Calculated properties

TlKS (Pnma) was studied in r²SCAN, where its formation energy equals -0.88 eV per atom.
Within PET-MAD-S 1.6 (machine-learned potential), ScZr3In3 (P63/m) is found to have a formation energy of -0.30 eV per atom.
Within rev-vdW-DF2, Bi5SbS9 (Cm) is found to have a formation energy of -0.45 eV per atom.
Within LDA, K6InTe4Cl (P63mc) (remark: doubtful: it includes the strain energy of another functional's geometry) is found to have a formation energy of -1.14 eV per atom.